Calculated properties

PET-OMat-S (machine-learned potential) gives Ba2Ca2ZnCdS6 (space group Amm2) an energy of formation of -1.62 eV per atom. MACE-MPA-0 (machine-learned potential) predicts that BeMgSe3Zn (space group P3m1, trigonal) has a lowest optical phonon at the zone centre (negative if imaginary) of 47.47 cm⁻¹. r2SCAN+rVV10 gives Nb4Li3 (space group P6/mmm) (remark: doubtful: it includes the strain energy of another functional's geometry) an energy of formation of 0.45 eV per atom. MS2 predicts that sodium azide (space group R-3m, rhombohedral) (remark: doubtful: it includes the strain energy of another functional's geometry) has an energy of formation of 0.00 eV per atom. Experiment gives it a formation enthalpy of 21.7 kJ/mol, or 0.0562 eV/atom (298.15 K). HSE gives CoMn (space group Pmma, orthorhombic) (at 4 GPa) (remark: without LO-TO splitting) a top optical phonon of 334 cm⁻¹. HSE predicts that Br2CdFTl (space group P2_1/m, monoclinic) (+1% equibiaxial strain in (001), other strain components zero) has a calculated band gap of 4.20 eV. LDA predicts that Co3Mo (space group Pm-3m, cubic) has a net moment of 0.16 μB per atom. r2SCAN-L gives N4TiY3 (space group Cmmm, orthorhombic) a volume of 13.1 Å³ per atom. r²SCAN gives NbVCo2Sb2 (space group P-4m2) (remark: without LO-TO splitting) a top optical phonon of 256 cm⁻¹. MACE-MPA-0 (machine-learned potential) gives ordered Mg0.25Cd0.75Se (space group P-42m, tetragonal) (in the unit cell of MnCd3Se4) a highest zone-centre vibration of the computed cell of 277.6 cm⁻¹. HSE gives CrO3Zn (space group R-3, rhombohedral) an energy of formation of -1.64 eV per atom. HSE gives AgF6K (space group R-3m, rhombohedral) a calculated band gap of 3.41 eV. rigid-ion Morse (force field) predicts that Mg3Zn2O5 (space group I4/mmm) (+5.4% shear strain between [001] and [100]) has an energy relative to the unstrained cell of 9.504 meV/atom and a shear stress of 6.044 GPa. DD-RSH-CAM gives Cs4S4SeTe (space group Cm, monoclinic) a calculated band gap of 3.09 eV. GGA-PBEsol predicts that 8H-silicon carbide (-1.5% axial strain in the [0001] direction) has an energy relative to the unstrained cell of 3.997 meV/atom and a uniaxial stress, positive in tension of -8.220 GPa. HSE predicts that As5Ga3In3P (space group Pmm2, orthorhombic) has a mean electron mass of 0.05 electron masses. HSE gives AlAs3Ga4P2 (space group R3m, rhombohedral) ((0001) biaxial strain, ε = -3%) a volume of 20.9 Å³ per atom. GGA-PBEsol gives LiInS2 (space group R-3m) a lowest optical phonon at the zone centre (negative if imaginary) of 147.1 cm⁻¹, a mean electronic relative permittivity of 6.867 and a long-wavelength refractive index (mean over directions) of 2.620. Experimentally, LiInS2 (Pna21) has a refractive index of 2.1841 (single crystal, at 650 nm, least principal value, as-grown). GGA-PBEsol gives As2SSc3 (space group P-3m1, trigonal) ((0001) biaxial strain, ε = +1.2%) a density of states within about 0.2 eV of the Fermi level of 0.305 states/eV per atom, an energy relative to the unstrained cell of 2.866 meV/atom and a mean in-plane stress, positive in tension of 1.979 GPa. rVV10 predicts that GeSSe (space group Pmn21) has a lowest optical phonon at the zone centre (negative if imaginary) of 25.65 cm⁻¹. HISS predicts that Au2LuRh (space group P4/mmm, tetragonal) has a density of states within about 0.2 eV of the Fermi level of 0.122 states/eV per atom. GGA-PBEsol predicts that AlAs5B2Ga2 (space group R3m, rhombohedral) has a volume of 18.9 Å³ per atom. optB86b-vdW gives Fr2H6Pd (space group Fm-3m, cubic) (at 1 GPa) a volume of 19.2 Å³ per atom. HSE gives AsHfLa (space group P4/nmm, tetragonal) a lowest optical phonon at the zone centre (negative if imaginary) of 91.90 cm⁻¹.